We ran HSE on interstitial-type H defect near the boundary of non-crystalline La2O3 on non-crystalline HfO2 (d = 3.8 Å from interface 1 into a-HfO2, bonding: 1 O (q = +1), 2 Hf + 2 La (q = -1)) (remark: one site in one model) and found that its net spin magnetic moment in charge state 0 is 1 μ_B, its nearest-neighbor distance of the H atom, to Hf, charge state 0 is 2.125 Å, its IAO charge on the hydrogen atom (q = 0) is 0.00 e and its maximum on-site spin moment from Hirshfeld partitioning, on O, charge state 0 is 0.29 μ_B.

When an O vacancy near the interface of SiO2 on Si(110) (2.4 Å into the amorphous SiO2 from interface 1, at a site bonded to 2 Si) is calculated with HSE (remark: one site in one model), the net spin magnetic moment in charge state +1 is 1 μ_B, the minimum Si–Si distance across the vacancy (q = +1) is 3.96 Å and the maximum on-site spin moment from Hirshfeld partitioning, on Si, charge state +1 is 0.68 μ_B.

When Ga_Hf defect near the interface between amorphous HfO2 and the amorphous InGa3Zn2O8 beneath it (0.8 Å deep in the a-HfO2 layer measured from interface 2, bonded to 6 O) is calculated with HSE (remark: one site in one model), the net spin magnetic moment in charge state -1 is 0.00 μ_B, the nearest-neighbor distance of the Ga atom, to O, charge state -1 is 1.859 Å and the IAO charge on the gallium atom (q = -1) is 1.03 e.

When one B atom on free-standing monolayer h-BN with a four-atom hole (one N and its three neighbours) whose 6 rim atoms are replaced by O (at its landing spot on the sheet) is calculated with rev-vdW-DF2 on r2SCAN+rVV10 geometries (remark: bonds of the sheet break open), the total spin moment M_s is 1 μ_B.